DFT results

DFT-r2SCAN gives an H atom (of a hydroxyl; nearest O at 0.985 and 1.72 Å; its O has Zn at 2.04 Å (which has 5 O), In at 2.13 Å (6 O), In at 2.47 Å (4 O)) at interstitial H (charge -1; as a hydroxyl; nearest metals Zn at 2.4 Å, In at 2.5 Å, In at 2.6 Å, In at 2.9 Å and In at 3.1 Å) in amorphous mixed oxide of indium, gallium and zinc in the atomic proportions 5:1:3 (remark: such values missed their lab check, which had only other elements; a learned potential made the glass; it may ionize in a larger cell; metals trap two of the electrons, and in HSE06 such forms are almost never as stable as charge +1; includes a lasting rearrangement of the glass) a nuclear quadrupole coupling constant C_Q of ²H of 0.234 MHz and an EFG asymmetry parameter η of 0.07. r²SCAN+rVV10 predicts that a free-standing slab model of the anatase (I41/amd) TiO2 (110) surface containing 18 cation layers (bare) (remark: not checked against measurements) has an interlayer spacing between cation layers 7 and 8 (numbered from the surface, averaged over both faces) of 1.285 Å, an interlayer spacing between cation layers 8 and 9 (numbered from the surface, averaged over both faces) of 1.376 Å and an interlayer spacing between cation layers 9 and 10 (numbered from the surface, averaged over both faces) of 1.296 Å.